Computed values

formula	space group	case	method	result
Ni4CuAuAl10	C2	-	PET-OMat-S (machine-learned potential)	heat of formation -0.31 eV/atom
HfGe2SiO8	C2/m	neutral v_Ge defect, 24-atom host supercell	HSE06	calculated maximum gap around the Fermi energy 2.163 eV; calculated occupied-unoccupied gap 1.920 eV; net μ_spin per cell 4 μ_B; maximum site-projected spin moment 0.791 μ_B
calcium hexafluorotitanate	-	(001) film, approximately 8 Å thick, with H on the outermost F sites	HSE06	CBM depth below vacuum 3.39 eV
CaIr2SiGe	I4mm	-	SCAN	density of states N(E) averaged over approximately EF ± 0.4 eV 0.278 states/eV per atom